{"compound": "Pd3ScO6", "space_group": "Cmmm", "method": "r²SCAN", "bulk modulus [GPa]": 206}
{"compound": "monoclinic Pt4RuW", "space_group": "No. 12", "method": "r²SCAN", "bulk modulus [GPa]": 297}
{"compound": "hexagonal GdNiP", "space_group": "No. 194", "method": "r²SCAN", "bulk modulus [GPa]": 128}
{"compound": "tetragonal FeO4V2", "space_group": "No. 88", "method": "r2SCAN+U", "bulk modulus [GPa]": 183}
{"compound": "CaYMg4", "space_group": "F-43m", "method": "r²SCAN", "bulk modulus [GPa]": 38}
{"compound": "tetragonal Os2Si2U", "space_group": "No. 139", "method": "r²SCAN", "bulk modulus [GPa]": 189}
{"compound": "Y2W2O7", "space_group": "C2/m", "method": "r2SCAN+U", "bulk modulus [GPa]": 194}
{"compound": "hexagonal As4Ru6Y", "space_group": "No. 187", "method": "r²SCAN", "bulk modulus [GPa]": 217}
{"compound": "tetragonal Br8CsRbTl2", "space_group": "No. 82", "method": "r2SCAN+rVV10", "bulk modulus [GPa]": 13}
{"compound": "La4Rh3", "space_group": "I-43d", "method": "r²SCAN", "bulk modulus [GPa]": 61}
{"compound": "tetragonal Pd5SeZn", "space_group": "No. 123", "method": "r²SCAN", "bulk modulus [GPa]": 152}
{"compound": "MgPtBi", "space_group": "F-43m", "method": "r²SCAN", "bulk modulus [GPa]": 92}